DFT results

the P-for-Si substitution at plane 2, site 1 (4-fold coordinated by Si) in a-Ti0.50Si0.50-on-Si contact sample 14 was studied in DFT (r2SCAN), where its dopant-induced volume change ΔV equals -0.510 Å^3, its energy remaining after the dopant is removed equals 0.00068 eV and its absolute residual ΔV after dopant removal equals 0.069 Å^3. As for Si in the film (site 13, with 6 Ti and 2 Si as neighbours) at a contact of amorphous Ti0.50Si0.50 on Si, sample 6 was studied in DFT (r2SCAN), where its dopant-induced volume change ΔV equals 1.34 Å^3, its energy remaining after the dopant is removed equals 0.0011 eV and its absolute residual ΔV after dopant removal equals 0.17 Å^3. Within DFT (r2SCAN), the a-Ti0.50(Si,Ge)0.50/Si0.5Ge0.5 junction (sample 3) with one Ge atom of the amorphous film (site 13, next to 8 Ti and 1 Si) replaced by Al is found to have a dopant-induced volume change ΔV of 1.75 Å^3, an energy remaining after the dopant is removed of -0.00020 eV and an absolute residual ΔV after dopant removal of 0.44 Å^3. Within DFT (r2SCAN), Al for Si in the film (site 5, with 6 Ti and 3 Si as neighbours) at a contact of amorphous Ti0.50Si0.50 on Si, sample 2 is found to have a dopant-induced volume change ΔV of 0.932 Å^3, an energy remaining after the dopant is removed of 0.00018 eV and an absolute residual ΔV after dopant removal of 0.18 Å^3. Within DFT (r2SCAN), B substituting for Si in plane 1 (site 1, 1 Ti, 1 Ge and 3 Si neighbors) of the amorphous Ti0.50(Si,Ge)0.50/Si0.5Ge0.5 interface (wide sample 9) is found to have a dopant-induced volume change ΔV of -10.2 Å^3, an energy remaining after the dopant is removed of 0.00055 eV and an absolute residual ΔV after dopant removal of 0.23 Å^3. Within DFT (r2SCAN), the As-for-Si substitution at plane 4, site 2 (4-fold coordinated by Si) in a-Co0.50Si0.50-on-Si contact sample 2 is found to have a dopant-induced volume change ΔV of 2.50 Å^3, an energy remaining after the dopant is removed of 0.00022 eV and an absolute residual ΔV after dopant removal of 0.21 Å^3. Within DFT (r2SCAN), the As-for-Si substitution at plane 2, site 1 (4-fold coordinated by Si) in a-Mo0.33Si0.67-on-Si contact sample 4 is found to have a dopant-induced volume change ΔV of 2.19 Å^3, an energy remaining after the dopant is removed of 0.00075 eV and an absolute residual ΔV after dopant removal of 0.44 Å^3. P in a void of the film (site 2, with 1 Ni and 6 Si as neighbours) at a contact of amorphous Ni0.50Si0.50 on Si, sample 3 was studied in DFT (r2SCAN), where its dopant-induced volume change ΔV equals 11.1 Å^3, its energy remaining after the dopant is removed equals 0.00075 eV and its absolute residual ΔV after dopant removal equals 0.19 Å^3. S for Si in plane 3 (site 2, with 3 Ge and 1 Si as neighbours) at a contact of amorphous Ti0.50(Si,Ge)0.50 on Si0.5Ge0.5, wide sample 3 was studied in DFT (r2SCAN), where its dopant-induced volume change ΔV equals 1.56 Å^3, its energy remaining after the dopant is removed equals 0.0016 eV and its absolute residual ΔV after dopant removal equals 0.055 Å^3. B for Si in plane 3 (site 1, with 4 Si as neighbours) at a contact of amorphous Ti0.50Si0.50 on Si, wide sample 1 was studied in DFT (r2SCAN), where its dopant-induced volume change ΔV equals -10.0 Å^3, its energy remaining after the dopant is removed equals 0.00035 eV and its absolute residual ΔV after dopant removal equals 0.39 Å^3. Within DFT (r2SCAN), the P-doped a-Ti0.33(Si,Ge)0.67/Si0.5Ge0.5 contact (sample 3, dopant on Ge site 3 in plane 3, with 3 Ge and 1 Si neighbors) is found to have a dopant-induced volume change ΔV of -3.53 Å^3, an energy remaining after the dopant is removed of 0.00074 eV and an absolute residual ΔV after dopant removal of 0.072 Å^3. Sn for Si in plane 4 (site 3, with 4 Si as neighbours) at a contact of amorphous Mo0.33Si0.67 on Si, sample 2 was studied in DFT (r2SCAN), where its dopant-induced volume change ΔV equals 7.69 Å^3, its energy remaining after the dopant is removed equals 6e-05 eV and its absolute residual ΔV after dopant removal equals 0.16 Å^3. the Sb-for-Si substitution at plane 3, site 1 (4-fold coordinated by Si) in a-Ti0.50Si0.50-on-Si contact sample 17 was studied in DFT (r2SCAN), where its dopant-induced volume change ΔV equals 9.23 Å^3, its energy remaining after the dopant is removed equals 0.00083 eV and its absolute residual ΔV after dopant removal equals 0.11 Å^3. the Se-for-Si substitution at plane 2, site 1 (4-fold coordinated by Si) in a-Ti0.50Si0.50-on-Si contact sample 14 was studied in DFT (r2SCAN), where its dopant-induced volume change ΔV equals -3.22 Å^3, its energy remaining after the dopant is removed equals 0.00020 eV and its absolute residual ΔV after dopant removal equals 0.12 Å^3. Within DFT (r2SCAN), the S-for-Si substitution at plane 3, site 2 (4-fold coordinated by Si) in a-Ti0.50Si0.50-on-Si contact sample 21 is found to have a dopant-induced volume change ΔV of -0.00555 Å^3, an energy remaining after the dopant is removed of 0.00094 eV and an absolute residual ΔV after dopant removal of 0.071 Å^3. substitutional Ga at Ge site 11, coordinated by 4 Ti, 2 Ge and 1 Si, on the film side of the a-Ti0.50(Si,Ge)0.50/Si0.5Ge0.5 interface (wide sample 4) was studied in DFT (r2SCAN), where its dopant-induced volume change ΔV equals -0.112 Å^3, its energy remaining after the dopant is removed equals 0.0011 eV and its absolute residual ΔV after dopant removal equals 0.24 Å^3. Within DFT (r2SCAN), the indium impurity in a cavity of the amorphous Ti0.50Si0.50 overlayer at its contact with the silicon substrate (site 1, neighbouring 2 Ti and 8 Si, sample 1) is found to have a dopant-induced volume change ΔV of 19.1 Å^3, an energy remaining after the dopant is removed of 0.00066 eV and an absolute residual ΔV after dopant removal of 0.10 Å^3. Within DFT (r2SCAN), Si-site C at the junction of amorphous Ti0.50(Si,Ge)0.50 with Si0.5Ge0.5 (sample no. 17, layer 2, site no. 1, local environment: 2 Ge, 2 Si) is found to have a dopant-induced volume change ΔV of -18.4 Å^3, an energy remaining after the dopant is removed of 0.00075 eV and an absolute residual ΔV after dopant removal of 0.43 Å^3. substitutional Sn on Si site 1 (1 Ti and 3 Si neighbors) in the film of the amorphous Ti0.50Si0.50/Si contact (sample 10) was studied in DFT (r2SCAN), where its dopant-induced volume change ΔV equals 7.18 Å^3, its energy remaining after the dopant is removed equals 0.00039 eV and its absolute residual ΔV after dopant removal equals 0.0098 Å^3. Within DFT (r2SCAN), Ga for Si in the film (site 20, with 6 Ti and 4 Si as neighbours) at a contact of amorphous Ti0.50Si0.50 on Si, wide sample 3 is found to have a dopant-induced volume change ΔV of 2.16 Å^3, an energy remaining after the dopant is removed of -0.00047 eV and an absolute residual ΔV after dopant removal of 0.30 Å^3. Within DFT (r2SCAN), the Sb-for-Si substitution at plane 4, site 1 (4-fold coordinated by Si) in a-Pt0.50Si0.50-on-Si contact sample 3 is found to have a dopant-induced volume change ΔV of 8.19 Å^3, an energy remaining after the dopant is removed of -0.00049 eV and an absolute residual ΔV after dopant removal of 0.055 Å^3. As in a void of the film (site 3, with 1 Hf and 5 Si as neighbours) at a contact of amorphous Hf0.50Si0.50 on Si, sample 4 was studied in DFT (r2SCAN), where its dopant-induced volume change ΔV equals 8.78 Å^3, its energy remaining after the dopant is removed equals 0.14 eV and its absolute residual ΔV after dopant removal equals 8.3 Å^3. C for Si in the film (site 7, with 7 Ti and 2 Si as neighbours) at a contact of amorphous Ti0.62Si0.38 on Si, sample 1 was studied in DFT (r2SCAN), where its dopant-induced volume change ΔV equals -6.21 Å^3, its energy remaining after the dopant is removed equals 0.00051 eV and its absolute residual ΔV after dopant removal equals 0.048 Å^3. Within DFT (r2SCAN), the B-for-Si substitution at plane 2, site 1 (4-fold coordinated by Si) in a-Co0.50Si0.50-on-Si contact sample 3 is found to have a dopant-induced volume change ΔV of -10.4 Å^3, an energy remaining after the dopant is removed of -0.022 eV and an absolute residual ΔV after dopant removal of 0.59 Å^3.